At the DFT-r2SCAN level, a (110) film of HfSnS4 (about 8 Å thick ({100} on the underlying cubic axes), with Te for the outermost S) shows an ionization potential (IP) of 5.79 eV.
At the DFT-PBEsol level, triclinic SnZr2HfO8 in No. 2 shows a formation energy from the elements of -3.04 eV per atom.
At the HSE06@PBE level, rhombohedral ordered Mg0.5Hg0.5Se0.5Te0.5 in No. 160 shows a calculated bandgap energy of 0.95 eV.
At the DFT-PBEsol level, a Ta-on-W substitution (Ta_W) in trigonal WNbC in No. 156 (1/9 substitution) shows a unit-cell parameter a of 3.082 angstrom, a length of lattice vector c of 4.772 angstrom, an average bond length at the dopant site (3 nearest neighbors) of 2.149 angstrom and a lattice volume change on a per-atom basis of 0.526 %.
Experimentally, bulk KF (rocksalt, Fm-3m) has a band gap of 10.9 eV (80 K, direct, Γ15(3/2)-Γ1 interband threshold, optical absorption). At the DFT-PBEsol level, the (001) cubic KF surface in No. 225 (5.3 Å thick) shows a calculated bandgap energy of 5.17 eV.
At the DFT-r2SCAN level, Li5Mg in P-62m (remark: doubtful: it includes the strain energy of another functional's geometry) shows a formation energy from the elements of -0.01 eV per atom.
At the DFT-PBE level, rhombohedral ordered In0.5Ga0.5P0.5As0.5 in No. 160 shows a unit-cell parameter a of 4.140 angstrom and a length of lattice vector c of 20.27 angstrom.
At the PBE0 level, a Ca-on-Y substitution (Ca_Y) in tetragonal Y2CsCAs in No. 99 (with 8.33% calcium and +1% equibiaxial strain parallel to (001) in the ordered crystal's frame) shows a calculated energy of the lowest unoccupied state relative to the highest occupied state of 1.060 eV, a net spin magnetic moment per cell of 1 Bohr magnetons and a maximum atom-resolved spin moment of 0.111 Bohr magnetons.
According to DFT-r2SCAN, hexagonal InAc3 in No. 194 has a DOS near EF (about ±0.4 eV) of 1.070 states/eV per atom.
At the DFT-PBE level, cubic In2ZnS4 in No. 227 shows an electron effective mass of 0.11 m_e.
According to DFT-PBEsol, the (010) orthorhombic TaYSi2 surface in No. 26 (15.9 Å thick) has a DOS near EF (about ±0.2 eV) of 0.488 states/eV per atom.
At the DFT-PBEsol level, a two-dimensional crystal of Sn2HfTeSe5 (remark: doubtful) shows a work function Φ of 5.54 eV.
According to DFT-PBEsol, a Ga-on-Zn substitution (Ga_Zn) in cubic ordered ZnSe0.25S0.75 in No. 215 (1/16 substitution) has a net spin magnetic moment per cell of 0.926 Bohr magnetons and a maximum atom-resolved spin moment of 0.175 Bohr magnetons.
At the PBE0 level, tetragonal Ti2PbBaO6 in No. 99 (remark: doubtful: it includes the strain energy of another functional's geometry) shows an energy relative to the composition-weighted average of PbTiO3 and BaTiO3 in their P4mm forms of 6.210 meV per atom.
According to PET-OMat-S (machine-learned potential), hexagonal Ti6CSi2 in No. 189 has a V/N of 14.3 Å³ per atom.
At the DFT (LDA) level, a neutral N vacancy (next to 3 Si) in Zr3Si3N8 in R3 (28-atom cell) (remark: doubtful: the moment doesn't fit the electron count, so bands are partly filled on this k-mesh) shows a net spin magnetic moment per cell of 0.555 Bohr magnetons and a maximum atom-resolved spin moment of 0.086 Bohr magnetons.
At the revPBE level, the (10-10) hexagonal Hg2Na surface in No. 191 (13.5 Å thick) shows a DOS near EF (about ±0.2 eV) of 0.350 states/eV per atom.
At the r2SCAN+rVV10 level, the (001) monoclinic ordered Zr0.5Ti0.5O2 surface in No. 4 (10.3 Å thick) shows an E_vac − E_CBM of 1.47 eV.
At the DFT-PBEsol level, TaW in Cmmm shows a V/N of 16.5 Å³ per atom.
According to PET-OMat-S (machine-learned potential), a neutral As vacancy defect (Vac_As) in monoclinic Tl3AsSe2S in No. 8 (28-site supercell, all Δμ = 0 relative to the elemental phases) has a formation energy E_f of 1.37 eV.
At the PBE+D3(BJ) level, a two-dimensional crystal of monoclinic SnTiS2Se2 in No. 12 (2L) shows an average distance from each atom to its closest neighbor of 2.515 angstrom, an out-of-plane distance between the outermost atoms of 9.208 angstrom and an average layer-to-layer distance of 5.907 angstrom.
At the DFT-r2SCAN level, an As-on-S substitution (As_S) (next to 3 Cd and 1 Mg) in trigonal ordered Mg0.5Cd0.5S in No. 156 (1/18 substitution) shows a calculated widest gap in the density of states around EF of 1.750 eV and a calculated energy of the lowest unoccupied state relative to the highest occupied state of 0.000 eV.
At the DFT-PBE level, a neutral N interstitial in rock-salt HfC in Fm-3m (32-atom cell) shows a maximum host-atom displacement Δr_max of 0.152 angstrom.
In the lab, AlN (P63mc) shows an ionisation energy of 9.5 eV (air-exposed epitaxial film, unchanged after sputter and anneal, synchrotron ARUPS). At the PBE+D3(BJ) level, the (110) cubic AlN surface in No. 216 (4.7 Å thick) shows an ionization potential (IP) of 5.17 eV.
At the DFT (LDA) level, NiAs-type BiPt shows a DOS near EF (about ±0.2 eV) of 0.447 states/eV per atom.
According to PBE+D3, monoclinic GaIn2Se2S in No. 8 (remark: doubtful: it includes the strain energy of another functional's geometry) has a formation energy from the elements of -0.58 eV per atom.
According to optB88-vdW, the (100) surface of MgHg3ZnTe5 in Imm2 (4.5 Å film) (remark: doubtful: it includes the strain energy of another functional's geometry) has a specific surface energy of 0.30 J m⁻².
At the PBE+rVV10L level, neutral antisite Sc on the Cd sublattice (Sc_Cd) in rhombohedral ordered Mg0.5Cd0.5Sc2Al in No. 166 (32-site supercell) shows a DOS near EF (about ±0.4 eV) of 0.827 states/eV per atom.
According to PBE+D3(BJ), a neutral Se vacancy defect (Vac_Se) (site 2 of 4) in monoclinic ordered W0.25Mo0.75SSe in No. 8 (24-site supercell, all Δμ = 0 relative to the elemental phases) has a formation energy E_f of 3.12 eV.
At the SevenNet-0 (machine-learned potential) level, a neutral Ge vacancy defect (Vac_Ge) (site 1 of 3) in monoclinic ordered Ge0.1875Si0.8125 in No. 8 (Si-rich case, periodic cell with 32 atoms) shows a formation energy E_f of 2.06 eV.
At the DFT (LDA) level, rhombohedral Mg2Li in No. 155 (remark: doubtful: it includes the strain energy of another functional's geometry) shows a formation energy from the elements of -0.02 eV per atom.
At the DFT-PBE level, the (110) cubic PtVSi surface in No. 216 (6.2 Å thick) (remark: doubtful) shows an average distance from each atom to its closest neighbor of 2.457 angstrom, a film thickness measured between the outermost atomic centers of 4.141 angstrom and a minimum interatomic distance of 2.395 angstrom.